Relaxed structures from a DFT study of these cases:
- HfCl4 adsorbed on a full inhibitor layer of dichlorodimethylsilane (bound by SiMe2Cl2 → SiC2H5Cl2* + ½ H2; 2.5 per nm²) on bare Ru(0001)
- the reaction HfCl4 → HfCl3* + Cl* at a full inhibitor layer of dichlorodimethylsilane (bound by SiMe2Cl2 → SiC2H5Cl2* + ½ H2; 2.5 per nm²) on bare Ru(0001)
- the reaction [CH3Cl2Si]* + HfCl4 → Cl* + [CH3Cl2Si]HfCl3* at a full inhibitor layer of dichlorodimethylsilane (bound by SiMe2Cl2 → SiC2H5Cl2* + ½ H2; 2.5 per nm²) on bare Ru(0001)
- the reaction HfCl4 → HfCl3* + Cl* at a full inhibitor layer of dichlorodimethylsilane (bound by SiMe2Cl2 → SiC2H5Cl2* + ½ H2; 2.5 per nm²), less one molecule per cell, on bare Ru(0001)

They can include metastable forms and reference structures, such as a clean host or a free molecule. Learned potentials proposed many of the starting structures, and made any amorphous part.

A slab (C8Cl12H20HfRu100Si4), relaxed in r2SCAN+rVV10 with the first 50 atoms held:
145
Lattice="13.485 0 0 -6.7425 11.6784 0 0 0 27.5" pbc="T T F"
Ru 0 1.557 6
Ru 2.697 1.557 6
Ru 5.394 1.557 6
Ru 8.091 1.557 6
Ru 10.788 1.557 6
Ru -1.349 3.893 6
Ru 1.348 3.893 6
Ru 4.045 3.893 6
Ru 6.742 3.893 6
Ru 9.439 3.893 6
Ru -2.697 6.229 6
Ru 0 6.229 6
Ru 2.697 6.229 6
Ru 5.394 6.229 6
Ru 8.091 6.229 6
Ru -4.046 8.564 6
Ru -1.349 8.564 6
Ru 1.348 8.564 6
Ru 4.045 8.564 6
Ru 6.742 8.564 6
Ru -5.394 10.9 6
Ru -2.697 10.9 6
Ru 0 10.9 6
Ru 2.697 10.9 6
Ru 5.394 10.9 6
Ru 1.348 0.779 8.126
Ru 4.045 0.779 8.126
Ru 6.742 0.779 8.126
Ru 9.439 0.779 8.126
Ru 12.136 0.779 8.126
Ru 0 3.114 8.126
Ru 2.697 3.114 8.126
Ru 5.394 3.114 8.126
Ru 8.091 3.114 8.126
Ru 10.788 3.114 8.126
Ru -1.349 5.45 8.126
Ru 1.348 5.45 8.126
Ru 4.045 5.45 8.126
Ru 6.742 5.45 8.126
Ru 9.439 5.45 8.126
Ru -2.697 7.786 8.126
Ru 0 7.786 8.126
Ru 2.697 7.786 8.126
Ru 5.394 7.786 8.126
Ru 8.091 7.786 8.126
Ru -4.046 10.121 8.126
Ru -1.349 10.121 8.126
Ru 1.348 10.121 8.126
Ru 4.045 10.121 8.126
Ru 6.742 10.121 8.126
Ru 2.706 1.568 10.206
Ru 5.408 1.552 10.244
Ru 8.086 1.572 10.191
Ru 4.034 3.899 10.248
Ru 6.745 3.89 10.215
Ru 2.711 6.239 10.25
Ru 8.082 6.215 10.197
Ru 4.039 8.569 10.234
Ru -5.396 10.903 10.245
Ru -2.698 10.901 10.243
Ru 5.401 10.905 10.249
Ru 0.001 1.554 10.27
Ru 10.805 1.553 10.264
Ru -1.354 3.897 10.266
Ru 1.348 3.875 10.257
Ru 9.443 3.906 10.27
Ru -2.71 6.221 10.289
Ru -0.013 6.232 10.259
Ru 5.396 6.238 10.254
Ru -4.048 8.55 10.258
Ru -1.349 8.564 10.287
Ru 1.355 8.562 10.271
Ru 6.736 8.572 10.261
Ru 0 10.906 10.27
Ru 2.686 10.89 10.254
Ru 9.423 0.799 12.244
Ru 12.137 0.736 12.317
Ru 4.036 0.792 12.28
Ru -0.006 3.111 12.292
Ru 2.697 3.092 12.314
Ru 5.414 3.148 12.263
Ru 8.082 3.104 12.325
Ru 10.811 3.075 12.343
Ru -1.317 5.428 12.347
Ru 4.094 5.427 12.341
Ru 6.708 5.413 12.321
Ru 1.369 5.458 12.271
Ru 2.68 7.74 12.346
Ru -2.714 7.806 12.346
Ru 0.024 7.782 12.298
Ru 5.36 7.807 12.277
Ru 8.049 7.799 12.304
Ru -4.072 10.101 12.271
Ru -1.39 10.131 12.326
Ru 4.067 10.098 12.294
Ru 6.752 10.092 12.29
Ru 1.356 0.776 12.429
Ru 1.365 10.108 12.351
Ru 6.711 0.809 12.461
Ru 9.426 5.421 12.489
C 7.932 6.195 13.75
C 8.097 1.646 13.773
C 2.74 1.5 13.978
H 9.018 0.982 14.051
C 1.646 6.97 14.072
H 7.999 7.34 14.074
H 1.353 5.862 14.175
H 3.721 1.014 14.258
H 2.734 2.551 14.374
H 0.744 7.508 14.45
Si 6.529 0.125 14.617
Si -3.225 5.614 14.621
Cl 4.931 11.272 14.621
Si 1.315 0.465 14.668
H 7.994 2.192 14.717
H 7.586 5.79 14.708
Cl -1.062 5.301 14.843
Cl -1.76 10.322 14.834
Cl 10.81 2.663 14.888
Cl 4.115 5.258 14.909
Cl -2.964 7.736 14.906
Cl 1.362 10.302 14.898
H 4.713 8.497 15.167
H -4.412 10.029 15.341
Si 2.876 6.898 15.463
C -5.121 10.715 15.806
Cl 0.411 1.942 15.972
C 4.027 8.237 15.977
H 7.431 10.175 15.973
H 5.131 1.379 16.146
C 6.161 1.016 16.217
H 8.851 4.301 16.19
C 9.537 5.145 16.284
H 3.49 9.137 16.279
H 6.814 1.86 16.428
H 8.996 6.001 16.692
Hf 11.461 1.158 16.761
H 4.601 7.881 16.836
H -4.738 11.047 16.774
H 10.325 4.863 16.982
H 6.213 0.319 17.056
Cl 1.892 6.238 17.15
Cl 9.255 0.661 17.328
Cl 5.702 11.065 17.948
Cl 11.782 2.908 18.275

A slab (C8Cl12H20HfRu100Si4), relaxed in r2SCAN+rVV10 with the first 50 atoms held:
145
Lattice="13.485 0 0 -6.7425 11.6784 0 0 0 27.5" pbc="T T F"
Ru 0 1.557 6
Ru 2.697 1.557 6
Ru 5.394 1.557 6
Ru 8.091 1.557 6
Ru 10.788 1.557 6
Ru -1.349 3.893 6
Ru 1.348 3.893 6
Ru 4.045 3.893 6
Ru 6.742 3.893 6
Ru 9.439 3.893 6
Ru -2.697 6.229 6
Ru 0 6.229 6
Ru 2.697 6.229 6
Ru 5.394 6.229 6
Ru 8.091 6.229 6
Ru -4.046 8.564 6
Ru -1.349 8.564 6
Ru 1.348 8.564 6
Ru 4.045 8.564 6
Ru 6.742 8.564 6
Ru -5.394 10.9 6
Ru -2.697 10.9 6
Ru 0 10.9 6
Ru 2.697 10.9 6
Ru 5.394 10.9 6
Ru 1.348 0.779 8.126
Ru 4.045 0.779 8.126
Ru 6.742 0.779 8.126
Ru 9.439 0.779 8.126
Ru 12.136 0.779 8.126
Ru 0 3.114 8.126
Ru 2.697 3.114 8.126
Ru 5.394 3.114 8.126
Ru 8.091 3.114 8.126
Ru 10.788 3.114 8.126
Ru -1.349 5.45 8.126
Ru 1.348 5.45 8.126
Ru 4.045 5.45 8.126
Ru 6.742 5.45 8.126
Ru 9.439 5.45 8.126
Ru -2.697 7.786 8.126
Ru 0 7.786 8.126
Ru 2.697 7.786 8.126
Ru 5.394 7.786 8.126
Ru 8.091 7.786 8.126
Ru -4.046 10.121 8.126
Ru -1.349 10.121 8.126
Ru 1.348 10.121 8.126
Ru 4.045 10.121 8.126
Ru 6.742 10.121 8.126
Ru 8.105 1.539 10.204
Ru 2.702 1.577 10.203
Ru -1.353 3.903 10.212
Ru 1.355 3.884 10.241
Ru 4.038 3.887 10.244
Ru 6.741 3.898 10.235
Ru 5.393 6.217 10.247
Ru 8.082 6.238 10.189
Ru 4.031 8.556 10.228
Ru 6.747 8.567 10.222
Ru 0.006 1.541 10.263
Ru 5.419 1.548 10.274
Ru 10.78 1.549 10.258
Ru 9.438 3.904 10.254
Ru -2.7 6.231 10.263
Ru -0.001 6.238 10.267
Ru 2.702 6.223 10.264
Ru 1.351 8.549 10.261
Ru -4.053 8.569 10.261
Ru -1.347 8.567 10.277
Ru -5.392 10.9 10.271
Ru -2.694 10.904 10.26
Ru 0.001 10.909 10.283
Ru 2.682 10.908 10.252
Ru 5.404 10.899 10.263
Ru 5.373 7.795 12.242
Ru 4.047 0.801 12.323
Ru 9.463 0.788 12.345
Ru 12.099 0.765 12.348
Ru -0.03 3.122 12.262
Ru 2.713 3.116 12.328
Ru 5.408 3.143 12.277
Ru 8.087 3.116 12.299
Ru 10.814 3.134 12.284
Ru -1.351 5.431 12.307
Ru 1.361 5.421 12.319
Ru 4.083 5.423 12.325
Ru 6.756 5.439 12.289
Ru -2.686 7.787 12.315
Ru -0.005 7.804 12.294
Ru 2.657 7.793 12.331
Ru 8.1 7.794 12.302
Ru -4.046 10.084 12.3
Ru -1.378 10.114 12.345
Ru 1.353 10.096 12.3
Ru 4.02 10.114 12.285
Ru 1.371 0.812 12.414
Ru 9.425 5.454 12.396
Ru 6.733 10.082 12.443
Ru 6.762 0.768 12.536
C 8.223 1.607 13.763
C 2.657 1.689 13.787
H 7.99 2.776 14.036
C 8.085 6.278 13.952
H 3.54 0.962 14.091
Cl -1.327 3.787 14.235
H 7.182 5.742 14.342
H 8.027 7.375 14.254
Cl 5.39 9.095 14.263
Si -6.205 11.502 14.274
C 2.269 8.032 14.442
Si 6.217 0.23 14.671
Si 9.688 5.577 14.663
H 1.197 8.181 14.676
H 8.589 1.331 14.757
H 2.427 2.089 14.783
H 2.785 8.922 14.808
Cl 12.106 0.665 14.933
Cl 1.254 5.158 14.908
Cl 4.452 5.583 14.88
Cl -1.789 10.167 14.899
Si 2.68 6.58 15.445
Cl -2.66 7.2 15.35
H 4.722 1.894 15.706
Cl 1.186 10.894 15.737
H 9.17 3.446 15.801
H -4.513 10.515 15.768
C -5.482 10.994 15.914
C 5.636 1.384 16.016
C 9.543 4.422 16.109
H 6.402 2.143 16.191
H 7.329 10.294 16.413
H 1.386 0.188 16.561
H 10.51 4.279 16.592
H 8.855 4.848 16.844
H 5.455 0.853 16.953
C 2.712 6.617 17.291
Cl 3.813 10.01 17.479
H 2.747 5.603 17.694
H 1.812 7.112 17.666
H 3.578 7.171 17.652
Cl 8.512 1.665 18.103
Hf 1.91 11.031 18.379
Cl -0.061 9.809 18.664
Cl 2.593 11.017 20.593

A slab (C8Cl12H20HfRu100Si4), relaxed in r2SCAN+rVV10 with the first 50 atoms held:
145
Lattice="13.485 0 0 -6.7425 11.6784 0 0 0 27.5" pbc="T T F"
Ru 0 1.557 6
Ru 2.697 1.557 6
Ru 5.394 1.557 6
Ru 8.091 1.557 6
Ru 10.788 1.557 6
Ru -1.349 3.893 6
Ru 1.348 3.893 6
Ru 4.045 3.893 6
Ru 6.742 3.893 6
Ru 9.439 3.893 6
Ru -2.697 6.229 6
Ru 0 6.229 6
Ru 2.697 6.229 6
Ru 5.394 6.229 6
Ru 8.091 6.229 6
Ru -4.046 8.564 6
Ru -1.349 8.564 6
Ru 1.348 8.564 6
Ru 4.045 8.564 6
Ru 6.742 8.564 6
Ru -5.394 10.9 6
Ru -2.697 10.9 6
Ru 0 10.9 6
Ru 2.697 10.9 6
Ru 5.394 10.9 6
Ru 1.348 0.779 8.126
Ru 4.045 0.779 8.126
Ru 6.742 0.779 8.126
Ru 9.439 0.779 8.126
Ru 12.136 0.779 8.126
Ru 0 3.114 8.126
Ru 2.697 3.114 8.126
Ru 5.394 3.114 8.126
Ru 8.091 3.114 8.126
Ru 10.788 3.114 8.126
Ru -1.349 5.45 8.126
Ru 1.348 5.45 8.126
Ru 4.045 5.45 8.126
Ru 6.742 5.45 8.126
Ru 9.439 5.45 8.126
Ru -2.697 7.786 8.126
Ru 0 7.786 8.126
Ru 2.697 7.786 8.126
Ru 5.394 7.786 8.126
Ru 8.091 7.786 8.126
Ru -4.046 10.121 8.126
Ru -1.349 10.121 8.126
Ru 1.348 10.121 8.126
Ru 4.045 10.121 8.126
Ru 6.742 10.121 8.126
Ru 8.104 1.545 10.197
Ru -0.008 1.551 10.245
Ru 1.35 3.905 10.238
Ru 6.733 3.889 10.248
Ru 8.097 6.232 10.246
Ru -5.394 10.902 10.233
Ru -2.686 10.896 10.239
Ru 2.701 10.899 10.226
Ru 2.697 1.549 10.258
Ru 5.4 1.557 10.267
Ru 10.782 1.563 10.251
Ru -1.354 3.906 10.253
Ru 4.051 3.886 10.263
Ru 9.442 3.906 10.263
Ru -2.695 6.235 10.281
Ru 0 6.228 10.255
Ru 2.703 6.231 10.252
Ru 5.389 6.229 10.285
Ru 1.359 8.548 10.254
Ru -4.052 8.559 10.259
Ru -1.348 8.565 10.267
Ru 4.051 8.562 10.255
Ru 6.742 8.567 10.274
Ru -0.002 10.913 10.256
Ru 5.395 10.899 10.268
Ru 1.317 0.842 12.293
Ru 9.458 0.757 12.332
Ru 12.067 0.782 12.34
Ru 0.011 3.107 12.29
Ru 2.704 3.097 12.281
Ru 5.377 3.145 12.31
Ru 8.093 3.107 12.3
Ru 10.793 3.128 12.274
Ru -1.333 5.441 12.346
Ru 4.041 5.419 12.337
Ru 6.745 5.427 12.285
Ru 1.342 5.46 12.273
Ru -2.703 7.83 12.336
Ru 0.014 7.814 12.283
Ru 2.664 7.813 12.341
Ru 5.399 7.789 12.337
Ru 8.081 7.78 12.276
Ru -4.039 10.126 12.263
Ru -1.315 10.113 12.284
Ru 1.339 10.102 12.28
Ru 6.778 10.143 12.331
Ru 4.018 10.152 12.277
Ru 4.024 0.761 12.367
Ru 9.404 5.453 12.366
Ru 6.755 0.779 12.469
C 8.231 1.486 13.785
C 1.138 2.083 14.094
H 8.114 2.629 14.081
H 0.344 2.885 14.256
Si 5.769 0.89 14.494
H 2.071 2.5 14.518
C 9.074 5.455 14.516
C 2.262 8.05 14.459
Cl 3.698 0.222 14.844
H 8.472 1.085 14.779
H 8.148 5.987 14.787
H 1.283 7.649 14.766
H 2.276 9.108 14.764
H 8.955 4.424 14.87
Cl 3.574 5.152 14.902
Cl -1.236 5.288 14.948
Cl 5.45 7.847 14.889
Cl -2.794 8.193 14.893
Cl 7.432 10.402 14.87
Cl 11.851 0.974 14.978
Si 0.439 0.803 15.23
H 5.885 3.182 15.377
Si 3.525 7.191 15.437
Si -3.069 6.196 15.475
Cl -0.141 10.71 15.597
C 5.914 2.189 15.836
H 6.868 2.079 16.357
H 5.108 2.107 16.564
C 0.848 0.972 17.025
H 1.905 0.756 17.191
C -3.156 6.196 17.32
C 3.562 7.23 17.286
H 0.648 1.994 17.353
H 0.254 0.284 17.629
H 9.439 6.743 17.64
Cl 0.126 8.141 17.57
H 3.578 8.265 17.633
H 10.246 5.17 17.688
H 4.448 6.72 17.668
H 2.672 6.755 17.7
H -2.28 6.664 17.77
Cl 8.676 0.12 17.976
Hf 0.055 10.405 18.221
Cl -2.044 11.415 18.37
Cl 0.364 9.971 20.489

A slab (C8Cl8H20Ru100Si4), relaxed in r2SCAN+rVV10 with the first 50 atoms held:
140
Lattice="13.485 0 0 -6.7425 11.6784 0 0 0 25" pbc="T T F"
Ru 0 1.557 6
Ru 2.697 1.557 6
Ru 5.394 1.557 6
Ru 8.091 1.557 6
Ru 10.788 1.557 6
Ru -1.349 3.893 6
Ru 1.348 3.893 6
Ru 4.045 3.893 6
Ru 6.742 3.893 6
Ru 9.439 3.893 6
Ru -2.697 6.229 6
Ru 0 6.229 6
Ru 2.697 6.229 6
Ru 5.394 6.229 6
Ru 8.091 6.229 6
Ru -4.046 8.564 6
Ru -1.349 8.564 6
Ru 1.348 8.564 6
Ru 4.045 8.564 6
Ru 6.742 8.564 6
Ru -5.394 10.9 6
Ru -2.697 10.9 6
Ru 0 10.9 6
Ru 2.697 10.9 6
Ru 5.394 10.9 6
Ru 1.348 0.779 8.126
Ru 4.045 0.779 8.126
Ru 6.742 0.779 8.126
Ru 9.439 0.779 8.126
Ru 12.136 0.779 8.126
Ru 0 3.114 8.126
Ru 2.697 3.114 8.126
Ru 5.394 3.114 8.126
Ru 8.091 3.114 8.126
Ru 10.788 3.114 8.126
Ru -1.349 5.45 8.126
Ru 1.348 5.45 8.126
Ru 4.045 5.45 8.126
Ru 6.742 5.45 8.126
Ru 9.439 5.45 8.126
Ru -2.697 7.786 8.126
Ru 0 7.786 8.126
Ru 2.697 7.786 8.126
Ru 5.394 7.786 8.126
Ru 8.091 7.786 8.126
Ru -4.046 10.121 8.126
Ru -1.349 10.121 8.126
Ru 1.348 10.121 8.126
Ru 4.045 10.121 8.126
Ru 6.742 10.121 8.126
Ru 8.102 1.545 10.199
Ru 10.779 1.558 10.247
Ru -1.346 3.906 10.247
Ru 8.1 6.23 10.217
Ru 1.354 8.551 10.22
Ru 4.049 8.56 10.242
Ru -5.392 10.897 10.228
Ru -2.689 10.894 10.25
Ru 2.698 10.901 10.232
Ru -0.009 1.55 10.251
Ru 2.694 1.549 10.261
Ru 5.406 1.552 10.277
Ru 1.349 3.891 10.254
Ru 4.041 3.894 10.26
Ru 6.734 3.884 10.261
Ru 9.439 3.902 10.258
Ru -2.693 6.226 10.258
Ru -0.003 6.224 10.262
Ru 2.703 6.228 10.252
Ru 5.394 6.228 10.263
Ru -4.05 8.563 10.267
Ru -1.35 8.568 10.262
Ru 6.734 8.567 10.266
Ru 0 10.915 10.266
Ru 5.398 10.9 10.268
Ru 1.318 0.831 12.297
Ru 4.03 0.759 12.341
Ru 9.446 0.767 12.325
Ru 12.059 0.778 12.336
Ru -0.009 3.102 12.304
Ru 2.72 3.104 12.292
Ru 8.099 3.102 12.31
Ru 5.351 3.162 12.311
Ru 10.804 3.158 12.282
Ru -1.366 5.43 12.293
Ru 1.362 5.44 12.332
Ru 4.077 5.449 12.293
Ru 6.744 5.436 12.323
Ru 9.423 5.459 12.336
Ru -2.676 7.794 12.332
Ru 0.018 7.799 12.303
Ru 2.685 7.805 12.335
Ru 5.345 7.791 12.296
Ru 8.073 7.763 12.3
Ru -4.028 10.118 12.276
Ru -1.354 10.121 12.287
Ru 1.368 10.079 12.304
Ru 4.046 10.124 12.279
Ru 6.753 10.121 12.333
Ru 6.735 0.771 12.518
C 8.233 1.514 13.782
C 8.225 6.216 14.022
C 1.448 8.432 14.034
C 1.118 2.034 14.105
H 8.143 2.689 14.061
H 7.948 7.328 14.197
H 0.358 8.103 14.219
H 0.312 2.828 14.266
H 7.304 5.659 14.364
H 1.458 9.5 14.381
H 2.046 2.447 14.541
Si 5.892 0.81 14.646
Cl 3.759 0.175 14.811
H 8.5 1.169 14.79
Cl 7.354 10.307 14.867
Cl 11.821 0.912 14.952
Cl 1.592 5.439 14.961
Cl -2.614 7.634 14.994
Si 0.408 0.726 15.202
H 5.222 3.133 15.209
Si 9.458 6.117 15.391
Si 2.188 7.426 15.388
Cl 4.241 7.493 15.615
C 5.76 2.335 15.732
Cl 10.44 4.319 15.651
H 6.757 2.704 15.987
Cl -0.066 11.055 16.021
H 5.232 2.097 16.658
C 0.81 0.889 17.001
H 8.266 7.528 17.002
H 0.392 7.714 17.024
C 8.756 6.554 17.05
C 1.482 7.769 17.065
H 1.874 0.706 17.16
H 0.582 1.905 17.333
H 8.015 5.807 17.345
H 1.761 8.776 17.379
H 0.238 0.181 17.603
H 9.533 6.589 17.816
H 1.848 7.057 17.806

A slab (C8Cl8H20Ru100Si4), relaxed in r2SCAN+rVV10 with the first 50 atoms held:
140
Lattice="13.485 0 0 -6.7425 11.6784 0 0 0 25" pbc="T T F"
Ru 0 1.557 6
Ru 2.697 1.557 6
Ru 5.394 1.557 6
Ru 8.091 1.557 6
Ru 10.788 1.557 6
Ru -1.349 3.893 6
Ru 1.348 3.893 6
Ru 4.045 3.893 6
Ru 6.742 3.893 6
Ru 9.439 3.893 6
Ru -2.697 6.229 6
Ru 0 6.229 6
Ru 2.697 6.229 6
Ru 5.394 6.229 6
Ru 8.091 6.229 6
Ru -4.046 8.564 6
Ru -1.349 8.564 6
Ru 1.348 8.564 6
Ru 4.045 8.564 6
Ru 6.742 8.564 6
Ru -5.394 10.9 6
Ru -2.697 10.9 6
Ru 0 10.9 6
Ru 2.697 10.9 6
Ru 5.394 10.9 6
Ru 1.348 0.779 8.126
Ru 4.045 0.779 8.126
Ru 6.742 0.779 8.126
Ru 9.439 0.779 8.126
Ru 12.136 0.779 8.126
Ru 0 3.114 8.126
Ru 2.697 3.114 8.126
Ru 5.394 3.114 8.126
Ru 8.091 3.114 8.126
Ru 10.788 3.114 8.126
Ru -1.349 5.45 8.126
Ru 1.348 5.45 8.126
Ru 4.045 5.45 8.126
Ru 6.742 5.45 8.126
Ru 9.439 5.45 8.126
Ru -2.697 7.786 8.126
Ru 0 7.786 8.126
Ru 2.697 7.786 8.126
Ru 5.394 7.786 8.126
Ru 8.091 7.786 8.126
Ru -4.046 10.121 8.126
Ru -1.349 10.121 8.126
Ru 1.348 10.121 8.126
Ru 4.045 10.121 8.126
Ru 6.742 10.121 8.126
Ru 8.098 1.556 10.197
Ru -1.361 3.893 10.248
Ru 1.366 3.886 10.232
Ru 4.059 3.901 10.218
Ru 6.751 3.878 10.237
Ru 2.71 6.23 10.244
Ru 8.078 6.221 10.199
Ru 4.045 8.57 10.221
Ru -5.404 10.903 10.247
Ru -2.709 10.905 10.236
Ru -0.001 1.539 10.262
Ru 2.701 1.558 10.251
Ru 5.394 1.555 10.261
Ru 10.791 1.553 10.261
Ru 9.442 3.904 10.259
Ru -2.708 6.221 10.292
Ru -0.018 6.231 10.25
Ru 5.39 6.239 10.254
Ru -4.048 8.551 10.263
Ru -1.352 8.563 10.279
Ru 1.351 8.564 10.257
Ru 6.733 8.565 10.255
Ru -0.002 10.904 10.253
Ru 2.69 10.896 10.255
Ru 5.4 10.909 10.271
Ru 4.065 0.755 12.329
Ru 9.425 0.773 12.314
Ru 12.076 0.776 12.345
Ru 0.029 3.125 12.271
Ru 2.671 3.091 12.317
Ru 5.365 3.128 12.282
Ru 8.082 3.083 12.308
Ru 10.788 3.115 12.279
Ru -1.323 5.407 12.35
Ru 4.084 5.433 12.341
Ru 6.709 5.421 12.316
Ru 1.364 5.482 12.262
Ru -2.695 7.794 12.35
Ru 0.033 7.804 12.304
Ru 2.672 7.773 12.339
Ru 5.344 7.794 12.27
Ru 8.057 7.76 12.277
Ru -4.037 10.126 12.286
Ru -1.362 10.132 12.306
Ru 1.354 10.116 12.297
Ru 4.012 10.099 12.277
Ru 6.728 10.07 12.336
Ru 6.743 0.792 12.441
Ru 1.316 0.811 12.51
Ru 9.43 5.412 12.489
C 7.947 6.178 13.763
C 1.491 2.415 13.863
C 8.112 1.556 13.982
C 1.522 7.018 14.022
H 8.078 7.301 14.08
H 0.513 2.878 14.22
H 1.296 5.902 14.173
H 9.052 1.031 14.324
H 8.148 2.642 14.305
Cl -2.813 10.825 14.283
H 0.583 7.53 14.376
Si 0.559 0.173 14.584
Si -3.128 5.569 14.565
Si 6.58 0.732 14.721
H 7.603 5.767 14.719
H 2.129 2.46 14.752
Cl 6.832 9.72 14.832
Cl 12.007 0.924 14.901
Cl -1.038 5 14.86
Cl 4.149 5.616 14.966
Cl -2.783 7.676 14.962
H 4.196 9.086 15.044
Si 2.741 7.141 15.407
H 5.493 2.792 15.468
Cl 0.394 10.7 15.794
C 5.626 1.799 15.908
C 3.581 8.711 15.863
H 4.639 1.38 16.111
H 9.85 3.771 16.14
H 2.822 9.462 16.092
C 9.737 4.858 16.182
H 2.302 0.081 16.335
C 1.27 0.434 16.298
H 8.691 5.091 16.379
H 1.245 1.488 16.576
H 4.203 8.56 16.747
H 6.165 1.891 16.854
H 10.344 5.228 17.011
H -6.059 11.546 17.023
Cl 1.835 6.443 17.137

A slab (C8Cl8H20Ru100Si4), relaxed in r2SCAN+rVV10 with the first 50 atoms held:
140
Lattice="13.485 0 0 -6.7425 11.6784 0 0 0 25" pbc="T T F"
Ru 0 1.557 6
Ru 2.697 1.557 6
Ru 5.394 1.557 6
Ru 8.091 1.557 6
Ru 10.788 1.557 6
Ru -1.349 3.893 6
Ru 1.348 3.893 6
Ru 4.045 3.893 6
Ru 6.742 3.893 6
Ru 9.439 3.893 6
Ru -2.697 6.229 6
Ru 0 6.229 6
Ru 2.697 6.229 6
Ru 5.394 6.229 6
Ru 8.091 6.229 6
Ru -4.046 8.564 6
Ru -1.349 8.564 6
Ru 1.348 8.564 6
Ru 4.045 8.564 6
Ru 6.742 8.564 6
Ru -5.394 10.9 6
Ru -2.697 10.9 6
Ru 0 10.9 6
Ru 2.697 10.9 6
Ru 5.394 10.9 6
Ru 1.348 0.779 8.126
Ru 4.045 0.779 8.126
Ru 6.742 0.779 8.126
Ru 9.439 0.779 8.126
Ru 12.136 0.779 8.126
Ru 0 3.114 8.126
Ru 2.697 3.114 8.126
Ru 5.394 3.114 8.126
Ru 8.091 3.114 8.126
Ru 10.788 3.114 8.126
Ru -1.349 5.45 8.126
Ru 1.348 5.45 8.126
Ru 4.045 5.45 8.126
Ru 6.742 5.45 8.126
Ru 9.439 5.45 8.126
Ru -2.697 7.786 8.126
Ru 0 7.786 8.126
Ru 2.697 7.786 8.126
Ru 5.394 7.786 8.126
Ru 8.091 7.786 8.126
Ru -4.046 10.121 8.126
Ru -1.349 10.121 8.126
Ru 1.348 10.121 8.126
Ru 4.045 10.121 8.126
Ru 6.742 10.121 8.126
Ru 2.719 1.547 10.199
Ru 5.394 1.542 10.225
Ru 8.101 1.556 10.197
Ru 4.044 3.902 10.246
Ru 6.756 3.905 10.214
Ru 2.708 6.234 10.25
Ru 8.081 6.219 10.194
Ru -4.046 8.542 10.233
Ru -1.339 8.56 10.238
Ru 4.045 8.56 10.226
Ru -5.408 10.904 10.244
Ru -2.689 10.909 10.237
Ru 0.004 1.554 10.281
Ru 10.788 1.566 10.261
Ru -1.35 3.881 10.287
Ru 1.346 3.881 10.27
Ru 9.451 3.915 10.287
Ru -2.71 6.209 10.28
Ru -0.004 6.218 10.251
Ru 5.402 6.245 10.257
Ru 1.354 8.569 10.269
Ru 6.736 8.573 10.255
Ru -0.003 10.899 10.28
Ru 2.681 10.906 10.264
Ru 5.411 10.906 10.256
Ru 5.419 3.15 12.25
Ru 2.733 3.093 12.285
Ru 8.088 3.115 12.301
Ru 10.809 3.145 12.328
Ru 4.102 5.434 12.333
Ru 6.697 5.423 12.314
Ru -1.345 5.453 12.348
Ru 1.373 5.469 12.277
Ru 2.686 7.742 12.332
Ru -2.7 7.801 12.265
Ru 0.037 7.779 12.277
Ru 5.367 7.821 12.277
Ru 8.042 7.803 12.305
Ru -4.072 10.075 12.28
Ru 4.058 10.097 12.284
Ru 6.761 10.099 12.299
Ru 1.43 0.754 12.391
Ru 4.088 0.788 12.362
Ru 6.74 0.83 12.392
Ru 9.466 0.793 12.402
Ru -0.001 3.131 12.36
Ru -1.427 10.099 12.449
Ru 1.341 10.082 12.362
Ru 12.11 0.739 12.465
Ru 9.44 5.449 12.539
C 7.918 6.239 13.721
C 2.81 1.478 13.786
C 8.08 1.581 13.753
H 7.897 2.754 14.031
H 2.736 2.63 14.067
C 1.705 6.95 14.085
H 8.077 7.371 14.079
H 1.414 5.848 14.21
Si -0.584 11.361 14.249
Si 0.173 0.929 14.259
Cl -2.811 9.178 14.269
Cl 4.003 11.557 14.27
H 0.828 7.506 14.471
Si 10.24 5.146 14.704
H 7.543 5.856 14.676
H 2.941 1.095 14.805
H 8.333 1.257 14.768
Cl -1.198 5.854 14.831
H 10.667 2.674 14.881
Cl 4.188 5.273 14.915
Cl 1.148 10.122 14.931
Cl 0.143 2.968 14.993
H 4.816 8.549 14.982
Si 2.992 6.949 15.416
C 10.312 3.473 15.543
H 6.785 10.578 15.639
C 4.159 8.318 15.825
H 4.666 0.776 15.895
H 9.302 3.218 15.871
C -6.579 11.642 15.856
C 5.532 0.117 15.951
H 3.612 9.224 16.094
Cl 9.528 6.313 16.329
H 1.114 0.105 16.377
H 10.965 3.518 16.417
H 12.843 0.292 16.515
H 6.327 0.635 16.494
H -1.471 10.894 16.509
H 4.761 8.006 16.681
Cl 2.071 6.417 17.19
